DFT results

| compound | symmetry | case | method | calculated minimum vertical band gap [eV] |
|---|---|---|---|---|
| ZrRuFeSn | F$\bar{4}$3m, #216 | +2.4% uniaxial strain along [110], other dimensions held | HSE06 | 1.157 |